Calculated properties

Within HSE06 on r2SCAN+rVV10 geometries, a parallel-aligned GaSe homobilayer with AbbA-BccB stacking order (under a normal load of 8 GPa, stacking sequence read from the bottom, uppercase = anion) (remark: not checked against measurements) is found to have a mean electrostatic potential at the upper layer's atoms minus the lower's of -53.2 mV.